DFT results

formula  case  theory  remark  ε_r (E ⊥ layers, between ±1 MV/cm)  induced P at 1 MV/cm across the layers, stiffer sense [μC/cm2]  energy density stored at 1 MV/cm normal to the layers, in the stiffer sense [J/cm³]  field-induced polarization under 1 MV/cm applied normal to the layers, in the softer field sense [μC/cm2]  U_e at 1 MV/cm, field normal to the layers in the softer sense [J/cm³]
coherent rutile TiO2/SnO2 multilayer with periodic (101) stacking  3 and 1 cation planes in turn, stress-free, space group Pc, the ideal rutile cell's axes, single domain at 0 K and fixed strain  GGA-PBEsol  the same calculation in r2SCAN+rVV10 missed its lab check; the rutile cell can't hold a distortion that may lower it; functionals disagree on whether it's polar; the cell is polar, so this may be a frozen ferroelectric's response; undoped rutile TiO2 comes out much too soft  43.8  3.78  1.89  3.80  1.90